First-principles data

Within r2SCAN, YAG (Y3Al5O12) in No. 230 (temperature: 600) is found to have a lattice thermal conductivity in its best direction at 600 K by the Boltzmann equation in r2SCAN of 5.05 W/(m K), a mean lattice thermal conductivity with one isotope of each element at 600 K by the Boltzmann equation in r2SCAN of 5.07 W/(m K), a share of the heat-carrying phonons' scattering that is by four-phonon collisions at 600 K by the Boltzmann equation in r2SCAN of 6.0 %, a free path beyond which half of the heat is carried at 600 K by the Boltzmann equation in r2SCAN of 66.9 nm, a lattice thermal conductivity along a at 600 K by the Boltzmann equation in r2SCAN of 5.05 W/(m K) and a lattice thermal conductivity along b at 600 K by the Boltzmann equation in r2SCAN of 5.05 W/(m K).
Within r2SCAN, sillimanite (Al2SiO5) in Pnma (temperature: 600) is found to have a lattice thermal conductivity in its best direction at 600 K by the Boltzmann equation in r2SCAN of 13.27 W/(m K), a mean lattice thermal conductivity with one isotope of each element at 600 K by the Boltzmann equation in r2SCAN of 8.65 W/(m K), a share of the heat-carrying phonons' scattering that is by four-phonon collisions at 600 K by the Boltzmann equation in r2SCAN of 15.0 %, a free path beyond which half of the heat is carried at 600 K by the Boltzmann equation in r2SCAN of 16.3 nm, a lattice thermal conductivity along a at 600 K by the Boltzmann equation in r2SCAN of 6.11 W/(m K) and a lattice thermal conductivity along b at 600 K by the Boltzmann equation in r2SCAN of 6.30 W/(m K).
Sr2Ge in Fm-3m (temperature: 600) was studied in r2SCAN, where its lattice thermal conductivity in its best direction at 600 K by the Boltzmann equation in r2SCAN equals 1.77 W/(m K), its mean lattice thermal conductivity with one isotope of each element at 600 K by the Boltzmann equation in r2SCAN equals 1.78 W/(m K), its share of the heat-carrying phonons' scattering that is by four-phonon collisions at 600 K by the Boltzmann equation in r2SCAN equals 13.0 %, its free path beyond which half of the heat is carried at 600 K by the Boltzmann equation in r2SCAN equals 11.2 nm, its lattice thermal conductivity along a at 600 K by the Boltzmann equation in r2SCAN equals 1.77 W/(m K) and its lattice thermal conductivity along b at 600 K by the Boltzmann equation in r2SCAN equals 1.77 W/(m K).
AcTaO4 in I41/a (temperature: 600) was studied in r2SCAN, where its lattice thermal conductivity in its best direction at 600 K by the Boltzmann equation in r2SCAN equals 1.81 W/(m K), its mean lattice thermal conductivity with one isotope of each element at 600 K by the Boltzmann equation in r2SCAN equals 1.76 W/(m K), its share of the heat-carrying phonons' scattering that is by four-phonon collisions at 600 K by the Boltzmann equation in r2SCAN equals 7.0 %, its free path beyond which half of the heat is carried at 600 K by the Boltzmann equation in r2SCAN equals 5.3 nm, its lattice thermal conductivity along a at 600 K by the Boltzmann equation in r2SCAN equals 1.81 W/(m K) and its lattice thermal conductivity along b at 600 K by the Boltzmann equation in r2SCAN equals 1.81 W/(m K).